First-principles data

formula  case  method  nearest-neighbor Cr–Si distance (4 Si atoms) [angstrom]  longitudinal force constant Φ_L(Cr–Si) for the 4 Si atoms nearest to Cr [eV/Å²]  chromium–silicon separation for the 5th to 10th closest neighbouring silicon atoms [angstrom]  Cr–Si stretching force constant for the 5th to 10th nearest Si atoms [eV/Å²]
diamond cubic Si  Cr(i), q = +1, 5 unpaired spins  HSE  2.47  4.9  2.74  1.5